Computed values

* NH$_{2}$-covered Si-terminated PtSi(011) (cell axes b < a < c), lateral cell area: 1.58 nm²: rev-vdW-DF2 (remark: not checked against measurements; the surface itself rearranges; at best metastable in rev-vdW-DF2; may be far too high, as forms that rebuild the surface were set aside) mean formation energy per adsorbate (12.7 per nm², against NH3(g) and H2(g)) -0.13 eV, mean formation energy per adsorbate (13.3 per nm², against NH3(g) and H2(g)) 0.07 eV
* Fe(CO)$_{4}$⁺ formation from gaseous FeCl(CO)$_{4}$⁺ by neutral loss of Cl: ωB97M-V//ωB97X-D3(BJ) (remark: not checked against measurements; far from the other functionals; a ground state's spin is unsure) dissociation energy at 0 K 2.28 eV
* amorphous 1:3:2 indium-gallium-zinc oxide, Ga atom (bonded to 4 O; 3.03 Å from the defect) at an O vacancy holding one H (charge -1; as H on metal; the missing O was bonded to 2 In and 1 Ga; nearest metals Ga at 1.8 Å, In at 1.8 Å, In at 2.0 Å, Ga at 3.2 Å and Ga at 3.2 Å): LAK on r²SCAN geometries (remark: such values missed their lab check; a learned potential made the glass; it may ionize in a larger cell; metals trap two of the electrons, and in HSE06 such forms are almost never as stable as charge +1) quadrupole coupling C_Q of ⁷¹Ga 12.5 MHz
* cubic diamond (C), Cl interstitial defect (Cl$_{i}$): DD-RSH-CAM (remark: a lower state may be missing; this method missed its lab check on levels) zero phonon line (hole capture at charge -1) 3.22 eV, relaxation energy (hole capture at charge -1) 0.17 eV, mean phonon energy (hole capture at charge -1) 121 meV, lower bound on the Huang Rhys factor (hole capture at charge -1) 1.4, classical barrier to nonradiative capture (hole capture at charge -1) 13.32 eV, emission peak if radiative (hole capture at charge -1) 3.04 eV
* 3-atom Au cluster on bare W-terminated WC(0001), unreacted with the surface: RPBE (remark: the same calculation in r2SCAN+rVV10 missed its lab check) energy of the heaped or upright form less the flat-lying form 0.47 eV
* β-Si3N4(0001) with 6.0 NH2 and 6.0 NH per nm², N atom (in BCl2H5HfN3; bonded to 2 H and Hf) of the adsorbed product of the step Hf-N-H* + BCl3 → Hf-N-BCl2* + HCl (earlier: HfCl4 binds at N-H and loses Cl as HCl, then NH3 replaces the grafted group's Cl with NH2, releasing HCl (three times)), coverage 0.67 per nm²: PBEsol ΔSCF on r²SCAN+rVV10 geometries (remark: not checked against measurements; the product may have lower forms) core-level N 1s binding-energy shift (relative to N bonded to 3 H in gaseous NH3) -4.60 eV
* aqueous SiH$_{3}$-SnH$_{3}$ + F⁻ reaction (Si–Sn cleavage, SiGeSn cluster model), associative pathway, 3 additional explicit waters, etchant concentration 1 mol/L: ωB97M-V/SMD//B3LYP-D4 (remark: this method missed its lab check) electronic energy of the reactant complex relative to the separated reactants -20.3 kJ/mol, electronic energy of the first transition state relative to the separated reactants (Si-F forms) -4.5 kJ/mol, electronic energy of the first intermediate relative to the separated reactants (adduct) -23.5 kJ/mol, electronic energy of the second intermediate relative to the separated reactants (with the bond broken and a new group on the center) -30.3 kJ/mol, electronic energy of the third intermediate relative to the separated reactants (with the bond broken and a new group on the center) -39.5 kJ/mol, electronic energy of the fourth transition state relative to the separated reactants (H transfer) 12.9 kJ/mol
* the gas-phase dissociative electron attachment e⁻ + CoF2Cl → CoFCl⁻ + F: r²SCAN-D4//ωB97X-D3(BJ) (remark: not checked against measurements) thermochemical threshold energy at 0 K 1.29 eV